crystal; system; functional; remark; TS energy vs. gas-phase reactant [eV]
the reaction HI* → H* + I* on Ru(0001) precovered with 11.8 F per nm²; 1.02 nm² cell; r2SCAN+rVV10//rev-vdW-DF2; "the same calculation in rev-vdW-DF2 missed its lab check on clean surfaces' barriers; any barrier to entering the layer is left out"; -0.13
CH3OH* → CH2OH* + H* on Mo(321) precovered with 9.0 CO/nm²; A = 1.11 nm²; r2SCAN+rVV10//rev-vdW-DF2; "the same calculation in rev-vdW-DF2 missed its lab check on clean surfaces' barriers; the layer has a lower arrangement that the search missed; the search may have missed a lower arrangement of the layer; any barrier to entering the layer is left out"; 0.06
surface reaction CH3CH2OH(ads) → CH2CH2OH(ads) + H(ads) on Cp-covered Rh(111) (1.9 Cp nm⁻²); A = 1.57 nm²; rev-vdW-DF2; "this method missed its lab check on clean surfaces' barriers; any barrier to entering the layer is left out"; 0.09
dissociation of adsorbed Ir(CH2CHCH2)(CO)3 into adsorbed Ir(CH2CHCH)(CO)3 and H on O-precovered Ir(111) (7.4 O atoms per nm²); A = 1.61 nm²; r2SCAN+rVV10//rev-vdW-DF2; "the same calculation in rev-vdW-DF2 missed its lab check on clean surfaces' barriers; the barrier may be far too high, as the path may not begin at the reactant's lowest pose"; -2.03